Crystal	Symmetry	System	Functional	Result	observed
trigonal cadmium mercury zinc telluride CdHgZnTe₃	P3m1	-	PBEsol	lowest optical phonon at the zone centre (negative if imaginary) 22.09 cm⁻¹	-
CsCl-type RuSi	Pm-3m	+1.2% shear strain between [001] and [110]	PBEsol	lowest optical phonon at the zone centre (negative if imaginary) 224.0 cm⁻¹	-
tetragonal Ca₂LaSiP	P4mm	-	SevenNet-0 (machine-learned potential)	lowest optical phonon at the zone centre (negative if imaginary) 28.86 cm⁻¹	-
cubic ruthenium silicide RuSi₂	Fm3̄m	on the lattice of CoSi2	PBE	lowest optical phonon at the zone centre (negative if imaginary) 379.2 cm⁻¹	-
cubic intermetallic Sc₃Tl	Pm3̄m	-	SevenNet-l3i5 (machine-learned potential)	lowest optical phonon at the zone centre (negative if imaginary) 90.42 cm⁻¹	-
rhombohedral yttrium aluminum nitride YAlN₂	R3̄m	-	AM05	lowest optical phonon at the zone centre (negative if imaginary) 175.8 cm⁻¹	-
cubic zirconium platinum germanide ZrPtGe	F4̄3m	-	PBEsol	lowest optical phonon at the zone centre (negative if imaginary) 177.8 cm⁻¹; mean electronic relative permittivity 17.23; long-wavelength refractive index (mean over directions) 4.151; birefringence (extraordinary less ordinary index) 0.000	-
gallium sulfide GaS	-	two-dimensional crystal, +3% biaxial strain in its plane	PBE	lowest optical phonon at the zone centre (negative if imaginary) 65.60 cm⁻¹	-
monoclinic La₂Si₂O₇	P2₁/m	+1% biaxial strain in the (001) plane	PBEsol	lowest optical phonon at the zone centre (negative if imaginary) 59.15 cm⁻¹; mean electronic relative permittivity 3.375; long-wavelength refractive index (mean over directions) 1.837	unstrained La2Si2O7 (phase not stated): refractive index 1.752 (at 589 nm, least principal value)
orthorhombic thallium niobium oxide TlNbO₄	Cmmm	-	PBEsol	lowest optical phonon at the zone centre (negative if imaginary) -91.86 cm⁻¹; mean electronic relative permittivity 6.620	-
rhombohedral ordered Hg₀.₂Mg₀.₈S	R3m	-	PBEsol	lowest optical phonon at the zone centre (negative if imaginary) 28.14 cm⁻¹	-
orthorhombic barium lead zirconium oxide BaPbZr₂O₆	Pmm2	-	MACE-MPA-0+D3(BJ) (machine-learned potential)	lowest optical phonon at the zone centre (negative if imaginary) 40.68 cm⁻¹	-
Nb3Sb	Pm-3n	-1.2% biaxial strain in the (001) plane	LDA	lowest optical phonon at the zone centre (negative if imaginary) 114.6 cm⁻¹	-
rhombohedral Sb₂Se₂Te	R3m	+2% biaxial strain in the (0001) plane, other dimensions held	PET-OMat-S+D3(BJ) (machine-learned potential)	lowest optical phonon at the zone centre (negative if imaginary) 47.05 cm⁻¹	-
ScTi6Ta	P-6m2	-	PET-OMAD-S (machine-learned potential)	lowest optical phonon at the zone centre (negative if imaginary) 70.33 cm⁻¹	-
NaMgHBr2	Pmmm	-	PBEsol	lowest optical phonon at the zone centre (negative if imaginary) 57.59 cm⁻¹	-
Nb2CAl MAX phase	P63/mmc	-	PBEsol	lowest optical phonon at the zone centre (negative if imaginary) 84.16 cm⁻¹	-
tetragonal scandium titanium nitride ScTiN₂	P4/mmm	at 10 GPa	PBEsol	lowest optical phonon at the zone centre (negative if imaginary) 294.6 cm⁻¹	-
rhombohedral zinc titanium iodide ZnTiI₆	R3̄	-	PET-MAD-S 1.6 (machine-learned potential)	lowest optical phonon at the zone centre (negative if imaginary) -49.66 cm⁻¹	-
monoclinic intermetallic PdNi₃	C2/m	-	MEAM (force field)	lowest optical phonon at the zone centre (negative if imaginary) 132.1 cm⁻¹	-
trigonal ordered Ge₀.₇₅Si₀.₂₅	P3m1	-1.5% uniaxial strain along [0001]	rSCAN	lowest optical phonon at the zone centre (negative if imaginary) 62.81 cm⁻¹	-
Ge7Si	P3m1	+3% biaxial strain in the (0001) plane, other dimensions held	Tersoff (force field)	lowest optical phonon at the zone centre (negative if imaginary) 71.21 cm⁻¹	-
tetragonal cadmium mercury telluride Cd₂HgTe₃	I4̄m2	-2.4% biaxial strain in the (001) plane	r2SCAN	lowest optical phonon at the zone centre (negative if imaginary) 22.01 cm⁻¹	-
Hf3W3Ga2	R32	-	PET-OMat-S (machine-learned potential)	lowest optical phonon at the zone centre (negative if imaginary) 18.45 cm⁻¹	-